Simulation summary

[r2SCAN+D4] ZrTa2Se6 (space group No. 12): density = 7.27 g/cm³, energy above competing phases = 44 meV/atom, states at Fermi level = 0.47 per eV per atom
[r2SCAN+rVV10] SiPN3 (space group No. 4), neutral vacancy on the Si sublattice (VSi): change of the net moment by a vacancy = 0.00 μB
[hybrid DFT (HSE06)] In18Mo2TeO36 (space group No. 147): theoretical band gap = 3.43 eV
[DFT (r2SCAN)] Hf3SiN (space group No. 63): volume = 15.8 Å³ per atom
[vdW-DF-cx] NbPd2Te3 (space group No. 11): formation energy = -0.41 eV per atom
[r2SCANh] ZnBe15Te8S8 (space group No. 5): magnetic moment = 0.00 μB per atom
[DFT (r2SCAN)] TmPtGa5 (space group No. 123), (112) surface (remark: on (112), nearest to Pt): barrier to splitting gaseous H2 in r2SCAN = 0.304 eV
[DFT (r2SCAN)] SnTe5 (space group No. 5): shear modulus = 10 GPa, Young's modulus = 26 GPa
[DFT (r2SCAN)] CaLu2ZrN4 (space group Cmmm), neutral N vacancy, N-rich: formation energy = 2.75 eV
[DFT (r2SCAN)] Y3Mg2Pd3 (space group No. 193), (0001) surface: surface energy = 1.08 J/m²
[r2SCAN+rVV10] Ni2P (space group P-62m): formation energy = -0.51 eV per atom; vs experiment: formation enthalpy = -44 kcal/mol (298 K)
[DFT (r2SCAN)] cubic perovskite strontium metasilicate: formation energy = -2.99 eV per atom; vs experiment: SrSiO3 (C2/c): formation enthalpy = -1633.9 kJ/mol (298 K)
[hybrid DFT (HSE06)] Bi4Si5O14(AsO4) (space group No. 6): formation energy = -2.08 eV per atom
[hybrid DFT (HSE06)] Mg6Se5S (space group No. 12): theoretical least direct gap = 2.91 eV, theoretical band gap with spin-orbit coupling = 2.66 eV
[RPBE] Ni2AsTe2 (space group No. 194), (0001) surface (remark: on (0001), next to Ni and Te): transition-state energy for splitting H2 in RPBE = 2.07 eV, energy of H2's fragments side by side in RPBE = 2.03 eV
[r2SCAN+rVV10] magnesium thioaluminate (MgAl2S4) (space group No. 164), (0001) surface: surface energy = 0.12 J/m²
[DFT (r2SCAN)] Ti3AlH (space group No. 221), no spin: theoretical band gap = 0.00 eV
[DFT (r2SCAN)] HfTi3N4 (space group Cmmm), (201) surface (remark: on (201), N next to Hf, H to Hf and N): barrier to splitting adsorbed NH3 in r2SCAN = 0.75 eV, transition-state energy for splitting NH3 in r2SCAN = -0.175 eV
[r2SCAN+rVV10] CdGaSbTe (space group No. 160), neutral vacancy on the Cd sublattice (VCd): change of the net moment by a vacancy = 0.00 μB
[r2SCAN+U] Sr3CaV12O32 (space group No. 12) (remark: the magnetic order is undecided): magnetic moment = 0.08 μB per atom
[DFT (r2SCAN)] Na3Sn (space group No. 139): theoretical band gap = 0.00 eV
[DFT (r2SCAN)] CoSn3 (space group No. 142): density = 8.19 g/cm³, energy above competing phases = 91 meV/atom, cohesive energy = 3.54 eV/atom, states at Fermi level = 0.31 per eV per atom
[DFT (r2SCAN)] LiMgPdAl (space group No. 216), (110) surface: work function = 4.07 eV
[r2SCAN+rVV10] La4Bi2Te (space group P4/mmm): mean surface energy of the equilibrium shape = 0.587 J/m², share of the equilibrium shape on its main form of face = 64 %, flatness of the equilibrium shape = 1, elongation of the equilibrium shape = 1.1, sphericity of the equilibrium shape = 0.85, formation energy of a 5 nm particle = -0.906 eV per atom
[r2SCAN+U+rVV10] népouite (1:1 nickel phyllosilicate) (space group No. 157): barrier to sliding = 2.50 meV/Å²
[DFT (r2SCAN)] PrLu8Y7O16(O2)8 (space group No. 8): bulk modulus = 163 GPa
[r2SCAN+D4] 3R-niobium(IV) sulfide (space group No. 160), no spin: density = 4.38 g/cm³, states at Fermi level = 0.935 per eV per atom; vs experiment: NbS2 (rhombohedral, R3m): density = 4.4 g/cm³ (298 K)
[r2SCAN, against HSE06's band edges] Cd2SnSiP4 (space group No. 82), B-for-Si substitution (BSi): defect's donor level, below the conduction-band bottom = 1.45 eV, defect's acceptor level, above the valence-band top = 0.51 eV, defect's deepest level, from the nearer band edge = 0.51 eV
[DFT (r2SCAN)] ScCoSi (space group No. 62), (101) surface (remark: on (101), with the saddle 0.49 eV below the gas): barrier to splitting gaseous NH3 in r2SCAN = 0.00 eV
[r2SCAN+rVV10] Rb2Zr3Te6 (space group C2/m): volume = 34.6 Å³ per atom
[DFT (r2SCAN)] Y4AsSe3 (space group I4/mmm): density = 5.75 g/cm³, energy above competing phases = 2 meV/atom, cohesive energy = 5.37 eV/atom, states at Fermi level = 0.40 per eV per atom
[DFT (r2SCAN)] K2Dy4Cu4Se9 (space group No. 12): volume = 23.8 Å³ per atom